Computed values

Within r²SCAN+rVV10//rev-vdW-DF2, scission of surface-bound O₂ to 2 surface-bound O atoms on the Hf/N termination of HfN(100) (remark: the same calculation in rev-vdW-DF2 missed its lab check; no saddle was found on the path) is found to have a top of the proposed energy profile, referenced to the adsorbed reactant of 0.00 eV and a barrier along the proposed path, relative to the gas-phase reactant of -4.48 eV.
Within r²SCAN+rVV10//rev-vdW-DF2, solid Ni(C8H16N3S2)2 (C8H16N3S2 has SMILES CCN(CC)C([S-])=NC(=S)N(C)C) (molecular crystal, space group P21/c, 2 formula units per primitive cell) (remark: the same calculation in rev-vdW-DF2 missed its lab check on differences between like compounds) is found to have a molar sublimation enthalpy Δ_subH_m(298 K) of 225.4 kJ/mol.
Within RPBE//rev-vdW-DF2, the reaction Ru(hfac)2(CO)2(g) + 3/2 CH3OH(g) → Ru(s) + 4 CF3CHO(g) + C2H4(g) + 7/2 CO(g) (hfac: hexafluoroacetylacetonate) (remark: this method missed its lab check, putting depositions too far uphill) is found to have a ΔEel for the reaction of 4.55 eV, a free energy of reaction, ΔGr, at 200 °C and a partial pressure of 1 bar for each gas of -1.13 eV, a free energy of reaction, ΔGr, at 300 °C and a partial pressure of 1 bar for each gas of -2.19 eV and a free energy of reaction, ΔGr, at 400 °C and a partial pressure of 1 bar for each gas of -3.24 eV.
Within r2SCAN, cation-anion co-doped bulk Al₀.₇₅Sc₀.₂₅N in the graphite-like hexagonal phase (sheets held planar, Be replacing 2.08% of cations and O replacing 2.08% of anions) (zero stress, one Al₃₅Sc₁₂BeN₄₇O special quasirandom structure (SQS)) (remark: not checked against measurements) is found to have an energy relative to the wurtzite-type (B4) structure of 127.6 meV per formula unit.
Within ωB97X-D3(BJ), the gas-phase protolysis NbCp(CO)4 + HI → NbI(CO)4 + CpH is found to have a ΔSr(T = 298 K, P = 1 bar) of 25.2 J/(mol K) and a ΔZPE_rxn of 9.0 kJ/mol.
O interstitial near the m-HfO₂(001)/a-SiO₂ interface (d = 5.2 Å into a-SiO₂ (interface 2), coordination 1 O + 2 Si for charge +1 and 2 Si for charge -2) was studied in r2SCAN (remark: one site in one model; a metastable level in HSE06; the same calculation in HSE06 missed its lab check), where its trap energy above the monoclinic HfO₂ valence band, 0/-1 transition equals 2.04 eV.
CpH adsorbed on Ir(100) was studied in detailed balance with unit sticking on RPBE//rev-vdW-DF2 (remark: the same calculation in rev-vdW-DF2 missed its lab check on binding energies), where its log10 of the rate constant for desorption in s⁻¹ at 200 °C equals 2.1, its log10 of the rate constant for desorption in s⁻¹ at 300 °C equals 5.0 and its log10 of the rate constant for desorption in s⁻¹ at 400 °C equals 7.0.
Within r2SCAN, a V_N–F complex near the Si(001)/Si₃N₄ interface (3.7 angstroms inside the Si₃N₄ (amorphous) from interface 1) (remark: one site in one model; one charge is only metastable; the same calculation in HSE06 missed its lab check) is found to have a Fermi energy relative to the Si VBM at which charge states +2 and 0 are equally stable of -0.11 eV and a Fermi energy relative to the Si VBM at which charge states +1 and 0 are equally stable of -0.83 eV.
The etch step (*O)3SiCl + HF(g) + NH3(g) → (*O)2SiClF + *OH + NH3(g) (HF breaking the Si-O back bond, with NH3 as the proton's relay) on Cl/α-cristobalite SiO₂(101) at a coverage of 4.9 nm⁻² (cell area 1.63 nm²) was studied in transition-state theory on HSE06-D3(BJ)//r²SCAN+rVV10 with a ωB97M-V cluster correction (remark: r2SCAN+rVV10 missed its lab check on barriers; the products lie above the transition state), where its log10 of the rate constant in s⁻¹ for reaction from the adsorbed state at 25 °C equals -0.6, its log10 of the rate constant in s⁻¹ for reaction from the adsorbed state at 250 °C equals 4.3 and its log10 of the rate constant in s⁻¹ for reaction from the adsorbed state at 600 °C equals 6.9.
Within r2SCAN, an O atom (bonded to 2 In and 1 Ga; 3.60 Å from the defect) at an O vacancy holding one H (charge -1; as H on metal; the missing O was bonded to 1 In, 1 Ga and 1 Zn; nearest metals Ga at 1.5 Å, In at 1.8 Å, Zn at 2.1 Å, In at 3.6 Å and In at 3.6 Å) in amorphous In-Ga-Zn oxide (In:Ga:Zn = 2:1:1) (remark: such values missed their lab check; a learned potential made the glass; it may ionize in a larger cell; metals trap two of the electrons, and in HSE06 such forms are almost never as stable as charge +1) is found to have a ¹⁷O NMR quadrupolar coupling parameter C_Q of 5.02 MHz and an asymmetry parameter of the nuclear quadrupole interaction of 0.50.
Within r²SCAN on PBEsol geometries, Ru₃₆Ta₂₄C₄₀ in the amorphous state (generated by melt quenching) (remark: some light atoms bonded to each other; a learned potential made the glass) is found to have an approximate relative weight of Ru states in the projected DOS at EF of 66 %, an approximate relative weight of Ta states in the projected DOS at EF of 26 % and an approximate relative weight of C states in the projected DOS at EF of 8 %.
Within optB86b-vdW on r²SCAN geometries, Cr migration by the vacancy mechanism in Mo2C in Pbcn (on Mo's site, paired with a vacancy of Mo, axes a < c < b) (remark: the same calculation in r2SCAN missed its lab check) is found to have a diffusion activation energy at constant vacancy concentration of 2.50 eV.